Calculated properties

crystal, symmetry, case, functional, remark, result
In4N3Sb, "Pmm2, No. 25", -, HSE12s, -, electronic density of states near the Fermi level (within about 0.4 eV) 0.141 states/eV per atom
Nb-V-Al compound Nb2V3Al, "R-3m, No. 166", -, optB88-vdW, -, electronic density of states near the Fermi level (within about 0.4 eV) 1.105 states/eV per atom
HfMoSn2S8, C2/m, +1.5% biaxial strain in the (010) plane, r2SCAN, -, "electronic density of states near the Fermi level (within about 0.4 eV) 0.434 states/eV per atom; strain energy per atom 2.915 meV per atom; average in-plane normal stress (+ tensile, − compressive) 1.367 GPa"
Cu2NiCo, P4/mmm, -, PBEsol, -, electronic density of states near the Fermi level (within about 0.4 eV) 1.277 states/eV per atom; spin polarisation near the Fermi level -71.68 %; maximum zone-centre vibrational frequency of the computational cell 295.3 cm-1; maximum site-projected spin moment 1.572 Bohr magnetons
ordered In0.5Ga0.5Sb0.5As0.5, "P4/nmm, No. 129", -, LDA, doubtful, electronic density of states near the Fermi level (within about 0.4 eV) 0.385 states/eV per atom
PbPtS2Se2, "Imm2, No. 44", -, r2SCAN, -, electronic density of states near the Fermi level (within about 0.4 eV) 0.133 states/eV per atom
V-Ni-Pd-Pt compound V8NiPd2Pt, "C2/m, No. 12", -, optB88-vdW, -, electronic density of states near the Fermi level (within about 0.4 eV) 1.061 states/eV per atom
lutetium tungsten oxide (LuWO4), "P2/c, No. 13", at 10 GPa, HSE06, "doubtful: the run may have ended in a false, metastable or unconverged electronic or spin state", electronic density of states near the Fermi level (within about 0.4 eV) 0.219 states/eV per atom